Compound  Symmetry  Functional  Remark  E$_f$ [eV atom⁻¹]
MgCdSSe  P3m1  DFT-PBEsol  -  -0.94
ordered Hf$_{0.5}$Zr$_{0.5}$Se$_2$  C2/m, #12  rev-vdW-DF2  doubtful: it includes the strain energy of another functional's geometry  -1.38